Computed values

r²SCAN run on La6CoIr2Pd (R3) finished: number of electrons in occupied 5d states per La atom = 2.1, DOS-weighted average of E − EF over occupied La 5d states = -2.10 eV, number of electrons in occupied 4f states per La atom = 0.2, DOS-weighted average of E − EF over occupied La 4f states = -1.99 eV, number of electrons in occupied 3d states per Co atom = 8.0, DOS-weighted average of E − EF over occupied Co 3d states = -1.49 eV
r2SCAN+U+rVV10 run on Fr3MnBr5 (I4/mcm) finished: principal EFG component Vzz at the Mn site = -0.41 ×10²¹ V/m², (Vxx − Vyy)/Vzz at the Mn site = 0.00, modulus of the manganese nuclear quadrupole coupling e²Qq/h = 3.24 MHz, highest NQR transition frequency for Mn = 0.972 MHz
r²SCAN run on Ti2Ta2Zn intermetallic (Fmmm) finished: Fermi-level density of states g(EF) in the presence of SOC = 0.96 per eV per atom, binding energy per atom relative to free atoms (SOC included) = 5.21 eV/atom
r2SCAN+U run on lithium molybdenum oxide (Li3MoO4) (Pmmn) finished: energy above hull (E_hull) = 5 meV per atom, volumetric mass density = 3.67 g/cm3
r²SCAN run on CrZn15 intermetallic (P-6m2) finished: shear modulus = 37.8 GPa, modulus of elasticity in tension = 100 GPa, Poisson's ratio = 0.32, volumetric mass density = 7.59 g/cm3, B = 94.3 GPa, universal elastic anisotropy (AU) = 0.02
HSE run on Sr3Ga2As4 (C2/m) finished: calculated min. direct gap = 0.26 eV, calculated band gap with SOC = 0.14 eV, calculated Eg^dir (with SOC) = 0.26 eV
r2SCAN+rVV10 run on lithium thallium mercury iodide (LiTlHg2I6) (R-3) finished: number of electrons in occupied 6s states per Tl atom = 2.0, DOS-weighted average of E − E_VBM over occupied Tl 6s states = -3.77 eV, number of electrons in occupied 6p states per Tl atom = 1.0, number of electrons in occupied 5d states per Hg atom = 10, DOS-weighted average of E − E_VBM over occupied Hg 5d states = -6.43 eV, number of electrons in occupied 5p states per I atom = 5.4
r2SCAN+rVV10 run on Y2ZnSb4 (P-4m2) (remark: metallic, and in good metals electrons carry most of the heat) finished: electronic thermal conductivity at 300 K from the Wiedemann–Franz law (r2SCAN) = 29 W m⁻¹ K⁻¹, bulk modulus divided by modulus of rigidity = 1.96, longitudinal elastic wave velocity (vl) = 4.09 km s⁻¹, speed of sound (transverse waves) = 2.25 km s⁻¹, Debye velocity = 2.51 km s⁻¹, T_Debye = 252 K, minimum phonon thermal conductivity = 0.54 W m⁻¹ K⁻¹
HSE run on MgIn2Se4 (P-42m) finished: calculated VBM–CBM gap = 2.06 eV
r2SCAN+U run on sodium actinium manganese oxide (NaAc2MnO6) (P2_1/c) finished: heat of formation = -2.75 eV/atom
r²SCAN run on CdPb6TeO10 (C222_1) finished: energy above hull (E_hull) = 1 meV per atom, cohesion energy = 3.97 eV/atom, volumetric mass density = 8.91 g/cm3, formation energy per atom including spin-orbit coupling = -1.179 eV/atom
r2SCAN+rVV10 shifted to the HSE06 gap run on C10H24N2O2 (P2_1) finished: refractive index at 589 nm in a direction 7° from the a axis = 1.58, n (λ = 589 nm, E nearly ⊥ ab) = 1.60, index of refraction for b-polarized light (589 nm) = 1.61